{"formula": "bare W(110)", "case": "inhibitor layer of butanal (bound by butanal → C4H7O* + ½ H2), 1.48 nm² cell", "xc": "RPBE//r2SCAN+rVV10", "remark": "r2SCAN+rVV10 missed its lab check on layers' densities and losses", "reaction energy per added molecule from 4 to 4.7 per nm² [eV]": 1.96}